Simulation summary

[B3LYP-D4/C-PCM with no outer waters] monocation [Ru(C5H7O2)(OH)(H2O)3]⁺ in water solution, octahedral, doublet, ligand bound by 2 carbonyl O; ligand, in any protonation state: acetylacetonate: shortest bond length from Ru to the ligand's carbonyl O = 2.011 Å, longest bond length from Ru to the ligand's carbonyl O = 2.030 Å, length of the Ru–O(H) bond = 1.951 Å, min. Ru–water bond length = 2.074 Å, max. ruthenium–water bond length r(Ru–O_w) = 2.140 Å